{"compound": "a regular O atom near the interface of amorphous HfO2 on amorphous InGa3Zn2O8", "system": "0.7 Å into the amorphous InGa3Zn2O8 from interface 1, total charge +1, reaction: O-H → H on another O, sought towards the channel's middle", "method": "HISS + transition-state theory with a kT/h prefactor", "remark": "one path at one site in one model; not checked against measurements", "order of magnitude, log10(k/s⁻¹), of the forward rate with zero-point vibrational energy correction at 125 °C": 2.7, "order of magnitude, log10(k/s⁻¹), of the forward rate with zero-point vibrational energy correction at 400 °C": 7.1, "log10(k_rev/s⁻¹) with zero-point energy correction at 125 °C": 4.4, "log10(k_rev/s⁻¹) with zero-point energy correction at 400 °C": 8.1}